SevenNet-0 (machine-learned potential) predicts that a neutral Pd-on-Fe antisite in Fe12PtPd3 [Im-3m] (32-atom cell, from the pure elements) has a formation energy E_f of 0.22 eV. DFT (LDA) predicts that Mn substituting for Al in GaAlNP [Pmn21] (25% Mn) (remark: doubtful: the moment doesn't fit the electron count, so bands are partly filled on this k-mesh) has a cell spin magnetic moment of 3.594 μ_B and a largest single-site spin moment (m_max) of 3.036 μ_B. vdW-DF2 gives the neutral point defect O_{i} in Co6Cu2Nb3Ta [Cm, no. 8] (36-atom cell, chemical potentials of the pure elements) (remark: doubtful: it includes the strain energy of another functional's geometry) a formation energy E_f of -1.69 eV. PBEsol+DMFT predicts that AgAuCoSn2 [P3m1, no. 156] has a largest paramagnetic-state d-shell local moment at long times of 0.243 μ_B and a maximum short-time (τ = 0) d-shell moment of 1.404 μ_B.